crystal  space group  theory  mean polar phonon frequency [cm-1]
LaBi<sub>4</sub>Fe<sub>5</sub>O<sub>15</sub>  No. 1  derived from displacements and Berry phases for the dielectric response (r2SCAN+U)  107
LaCr3(BO3)4  R32  derived from displacements and Berry phases for the dielectric response (r2SCAN+U)  61
yttrium chromate(V)  No. 88  derived from displacements and Berry phases for the dielectric response (r2SCAN+U)  227
AlVO<sub>3</sub>  No. 148  derived from displacements and Berry phases for the dielectric response (r2SCAN+U)  323